{"formula": "Ta2NbC3", "sg": "I4/mmm, #139", "xc": "PBEsol", "electronic DOS in a window of about ±0.4 eV centered on the Fermi energy [states/eV per atom]": 0.306}
{"formula": "TaNbRu6", "sg": "P4/mmm, #123", "case": "neutral Ru-site vacancy (V(Ru)) (next to 4 Nb and 8 Ru), 32 atoms per supercell", "xc": "BLYP", "electronic DOS in a window of about ±0.4 eV centered on the Fermi energy [states/eV per atom]": 1.069}
{"formula": "PdNi3Ge2Si2", "sg": "Pm, #6", "xc": "PBE", "electronic DOS in a window of about ±0.4 eV centered on the Fermi energy [states/eV per atom]": 0.319}
{"formula": "La2MgIn9", "sg": "P-3m1, #164", "xc": "r2SCAN+D3(BJ)-ATM", "electronic DOS in a window of about ±0.4 eV centered on the Fermi energy [states/eV per atom]": 0.471}
{"formula": "rock salt TiC", "sg": "Fm-3m, #225", "case": "substitutional W impurity at the Ti site (W(Ti)), site fraction 1/16", "xc": "RPBE", "electronic DOS in a window of about ±0.4 eV centered on the Fermi energy [states/eV per atom]": 0.195}
{"formula": "Ta3W3Al2", "sg": "R32", "case": "Si substituting for Al, 25% Si", "xc": "PBEsol", "remark": "doubtful", "electronic DOS in a window of about ±0.4 eV centered on the Fermi energy [states/eV per atom]": 0.606}
{"formula": "epsilon-Ag3Sn", "sg": "Pmmn, #59", "case": "substitutional In impurity at the Sn site (In(Sn)), 25% In-doped", "xc": "PBE", "electronic DOS in a window of about ±0.4 eV centered on the Fermi energy [states/eV per atom]": 0.271}
{"formula": "Rh3Pb2Se2", "sg": "R-3m, #166", "xc": "PBEsol", "electronic DOS in a window of about ±0.4 eV centered on the Fermi energy [states/eV per atom]": 0.486}
{"formula": "Pd2PtAu2Ag", "sg": "Amm2, #38", "xc": "WC", "electronic DOS in a window of about ±0.4 eV centered on the Fermi energy [states/eV per atom]": 0.597}
{"formula": "WNbS2Se2", "sg": "P-6m2, #187", "case": "substitutional As impurity at the Se site (As(Se)), 12.5% As-doped", "xc": "GFN1-xTB (tight binding)", "electronic DOS in a window of about ±0.4 eV centered on the Fermi energy [states/eV per atom]": 0.603}
{"formula": "W3MoTe8", "sg": "Pm, #6", "xc": "LDA", "electronic DOS in a window of about ±0.4 eV centered on the Fermi energy [states/eV per atom]": 0.321}
{"formula": "IrPdSi2", "sg": "Pmm2, #25", "case": "substitutional Ga impurity at the Si site (Ga(Si)) (site 4 of 6), 16.7% Ga-doped", "xc": "PBE", "electronic DOS in a window of about ±0.4 eV centered on the Fermi energy [states/eV per atom]": 0.327}
{"formula": "Co3Ni3Sb2", "sg": "P4mm", "case": "Cu substituting for Ni (next to 4 Co, 4 Ni and 4 Sb), 8.33% Cu", "xc": "PBEsol", "electronic DOS in a window of about ±0.4 eV centered on the Fermi energy [states/eV per atom]": 0.866, "total spin magnetic moment of the cell [μ_B]": 4.445, "maximum spin magnetic moment on a single atom [μ_B]": 0.678}
{"formula": "fluorite-type CoSi2", "xc": "LDA", "electronic DOS in a window of about ±0.4 eV centered on the Fermi energy [states/eV per atom]": 0.345}
{"formula": "MnPd", "sg": "Pm-3m", "case": "neutral Pd vacancy, 32-atom cell", "xc": "LDA", "remark": "doubtful", "electronic DOS in a window of about ±0.4 eV centered on the Fermi energy [states/eV per atom]": 0.651}
{"formula": "TaTi2Si3C6", "sg": "P3m1", "case": "Sc substituting for Ti (site 2 of 2), 1 in 6", "xc": "PBEsol", "remark": "doubtful: the average over energy may be far from the value at the Fermi level itself, and can even change the other way", "electronic DOS in a window of about ±0.4 eV centered on the Fermi energy [states/eV per atom]": 0.176}
{"formula": "Sc2Hf2CuAg3", "sg": "I4mm, #107", "xc": "PBE", "electronic DOS in a window of about ±0.4 eV centered on the Fermi energy [states/eV per atom]": 1.048}
{"formula": "Zr2TiN3", "sg": "I4/mmm, #139", "case": "substitutional Bi impurity at the Zr site (Bi(Zr)), site fraction 1/10", "xc": "LAK", "electronic DOS in a window of about ±0.4 eV centered on the Fermi energy [states/eV per atom]": 0.363}
{"formula": "antiperovskite Ti3InC", "sg": "Pm-3m", "xc": "rSCAN", "electronic DOS in a window of about ±0.4 eV centered on the Fermi energy [states/eV per atom]": 0.666}
{"formula": "LaPt2Zn", "sg": "P6_3/mmc, #194", "case": "substitutional In impurity at the Zn site (In(Zn)) (site 1 of 3), site fraction 1/6", "xc": "PBE", "electronic DOS in a window of about ±0.4 eV centered on the Fermi energy [states/eV per atom]": 0.469}
{"formula": "cubic Laves phase TiCo2", "case": "substitutional Mo impurity at the Ti site (Mo(Ti)), site fraction 1/8", "xc": "PBEsol", "electronic DOS in a window of about ±0.4 eV centered on the Fermi energy [states/eV per atom]": 1.447, "DOS spin polarization near EF [%]": -3.80, "maximum spin magnetic moment on a single atom [μ_B]": 0.135}
{"formula": "TaTiGeSi3", "sg": "C2", "xc": "r2SCAN", "remark": "doubtful: the average over energy may be far from the value at the Fermi level itself, and can even change the other way", "electronic DOS in a window of about ±0.4 eV centered on the Fermi energy [states/eV per atom]": 0.272}
{"formula": "Hf3Rh3Si2Ge", "sg": "P3, #143", "case": "substitutional As impurity at the Si site (As(Si)) (next to 3 Hf and 6 Rh), site fraction 1/6", "xc": "PBE", "electronic DOS in a window of about ±0.4 eV centered on the Fermi energy [states/eV per atom]": 0.574}
{"formula": "HfMoN2", "sg": "P-6m2, #187", "xc": "vdW-DF-C09", "electronic DOS in a window of about ±0.4 eV centered on the Fermi energy [states/eV per atom]": 0.547}
{"formula": "CoNiSi4", "sg": "R-3m, #166", "case": "neutral Ni-site vacancy (V(Ni)), 24 atoms per supercell", "xc": "LDA", "electronic DOS in a window of about ±0.4 eV centered on the Fermi energy [states/eV per atom]": 0.267}
{"formula": "ScTiCo4", "sg": "F-43m", "xc": "PBE", "remark": "doubtful", "electronic DOS in a window of about ±0.4 eV centered on the Fermi energy [states/eV per atom]": 1.298, "DOS spin polarization near EF [%]": -37.70, "maximum spin magnetic moment on a single atom [μ_B]": 0.986}
{"formula": "Ti2CoNiSi2", "sg": "Pmn2_1, #31", "case": "neutral Ni on the Ti site (Ni(Ti)) (site 2 of 2), 24 atoms per supercell", "xc": "PBE", "remark": "doubtful: the average over energy may be far from the value at the Fermi level itself, and can even change the other way", "electronic DOS in a window of about ±0.4 eV centered on the Fermi energy [states/eV per atom]": 0.797}
{"formula": "La2Pd5Au5", "sg": "P-3m1, #164", "case": "substitutional Zr impurity at the La site (Zr(La)), site fraction 1/6", "xc": "PBE", "electronic DOS in a window of about ±0.4 eV centered on the Fermi energy [states/eV per atom]": 0.427}
{"formula": "TiZr3SSe7", "sg": "P3m1, #156", "case": "neutral Zr-site vacancy (V(Zr)) (site 2 of 3), 36 atoms per supercell", "xc": "GFN1-xTB (tight binding)", "remark": "doubtful: it relaxed to a cell whose proportions differ from the given one's by over 8%", "electronic DOS in a window of about ±0.4 eV centered on the Fermi energy [states/eV per atom]": 0.912}
{"formula": "WSiC2", "sg": "P3m1", "xc": "AM05", "electronic DOS in a window of about ±0.4 eV centered on the Fermi energy [states/eV per atom]": 0.335}
{"formula": "Ga2NP", "sg": "R3m, #160", "xc": "MS2", "remark": "doubtful", "electronic DOS in a window of about ±0.4 eV centered on the Fermi energy [states/eV per atom]": 0.056}
{"formula": "Al3Sn", "sg": "I4/mmm, #139", "case": "neutral Al-site vacancy (V(Al)) (site 2 of 2), 32 atoms per supercell", "xc": "PBE", "remark": "doubtful", "electronic DOS in a window of about ±0.4 eV centered on the Fermi energy [states/eV per atom]": 0.475}